Simulation summary

PBEsol gives a (11-20)-oriented rhombohedral CoCu surface (R-3m) (slab thickness = 5.0 Å) a magnetic moment per atom of 0.87 μB/atom. r²SCAN predicts that the (101) surface of Co2Pt2Ni3 (I4/mmm) (7.8 Å film) has a magnetic moment per atom of 0.99 μB/atom. PBEsol predicts that a (11-20) slab of La2SbSe (t_film ≈ 9 Å, surface ∥ parent {110}_cubic, outermost La → Ce) has a magnetic moment per atom of 0.32 μB/atom. PBEsol+U gives monoclinic KMnF4 (P21/c) a magnetic moment per atom of 0.67 μB/atom. HISS gives a (11-20)-oriented rhombohedral Ba2RhNi surface (R3m) (slab thickness = 4.2 Å) a magnetic moment per atom of 0.23 μB/atom. r²SCAN predicts that a (11-20)-oriented rhombohedral Cr2GaC surface (R3m) (slab thickness = 4.2 Å) has a magnetic moment per atom of 0.49 μB/atom. LDA predicts that a (110)-oriented tetragonal CoNi2Cu surface (P4/mmm) (slab thickness = 5.2 Å) has a magnetic moment per atom of 0.75 μB/atom. WC predicts that NaTiAlTaO6 (R3) has a magnetic moment per atom of 0.10 μB/atom.